Crystal & Case & Theory & Product C-F bond length (new bond) [angstrom] & Product Si-F bond length (new bond) [angstrom] \\
\hline
Si(100)-(2×1), with one H on each dimer atom & etch step (*Si)2(*SiH)CH + F2(g) → (*Si)(*SiH)CHF + *SiF (F2 breaking the C-Si back bond; C in place of the reacting Si atom), 1.18 nm² cell & r²SCAN+rVV10 & 1.39 & 1.62 \\